Simulation summary

formula	space group	theory	E_mix (ref. Nd₂Zr₂O₇ and La₂Zr₂O₇, both Fd3̄m) [meV/atom]
orthorhombic LaNdZr₂O₇	Imma	MACE-MPA-0 (machine-learned potential)	0.185